Within r2SCAN+rVV10, Cl-covered Ge(100) at 1.6 Cl atoms/nm², starting from the clean p(2×2) buckled-dimer surface (periodic surface cell, 1.28 nm² in area) (remark: from a provisional projection) is found to have an initial mean ICOHP of intact Ge–Ge backbonds, surface Ge later bonded to 1 added Cl of -4.86 eV and a mean ICOHP of the intact Ge–Ge back bonds after modification, for surface Ge bonded to 1 added Cl of -4.91 eV.